DFT results

Within v2-sregTM, Na2LiNiH6 (space group Fm-3m) (under 6 GPa pressure) is found to have a DOS near EF (about ±0.2 eV) of 0.260 states/eV per atom.

Within MS1, MgTl2P2 (space group P63/mmc) is found to have a DOS near EF (about ±0.2 eV) of 0.166 states/eV per atom.

Pu2Pt2Ge (space group P4/mbm) was studied in DFT-PBEsol (remark: not the ground state), where its DOS near EF (about ±0.2 eV) equals 2.779 states/eV per atom, its spin polarisation near the Fermi level equals 85.99 %, its Voigt–Reuss–Hill shear modulus equals 32.95 GPa, its isotropic Young's modulus in the Voigt–Reuss–Hill (VRH) scheme equals 90.62 GPa, its stiffness matrix element C11 equals 143.4 GPa and its stiffness matrix element C12 equals 99.55 GPa.

Within WC, Mo2FeB2 (space group P4/mbm) is found to have a DOS near EF (about ±0.2 eV) of 0.525 states/eV per atom, a spin polarisation near the Fermi level of -33.33 % and a maximum local spin moment of 1.681 μB.